Crystal, System, Theory, Remark, Segregation energy relative to the film center (negative if favorable) [eV per Gd]
"substrate-free Hf0.5Zr0.5O2 film 6 cation layers thick, cut parallel to the (001) plane of the antipolar Pbca crystal", "indexed on a 10.0 × 5.2 × 5.1 Å cell, Hf and Zr in alternate planes, bare, doped with 2 Gd for Hf and 1 O vacancy per 53 Å² cell, dopants in the outermost cation layer", one-shot HSE06 on r2SCAN+rVV10 orbitals and geometries, the same calculation in r2SCAN+rVV10 missed its lab check; includes a lasting rearrangement of the host; the doped film is only metastable with the dopants in the middle; includes a rearrangement of a face with the dopants in the middle, -0.586